Computed values

Compound & Symmetry & Method & Theoretical Eg [eV] \\
\hline
Zr2CN & Pnnm & GGA-PBEsol & 0.0 \\